First-principles data

r²SCAN+rVV10 predicts that a slab model of the tetragonal ZrO2 (110) surface (P42/nmc, free-standing, 6 cation layers) (hkl in the 3.6 × 3.6 × 5.2 Å cell setting, 1 NH3/26 Å² adsorbed on each face) (remark: not checked against measurements; it may have no barrier to the lower form; sensitive to the arrangement of H; only metastable) has a cation layer 1 effective coordination number (layers numbered from the higher-vacuum-level side) of 6.2, a cation layer 2 effective coordination number (layers numbered from the higher-vacuum-level side) of 6.8, a cation layer 3 effective coordination number (layers numbered from the higher-vacuum-level side) of 6.5, a cation layer 4 effective coordination number (layers numbered from the higher-vacuum-level side) of 6.7, a cation layer 5 effective coordination number (layers numbered from the higher-vacuum-level side) of 6.4 and a cation layer 6 effective coordination number (layers numbered from the higher-vacuum-level side) of 6.2.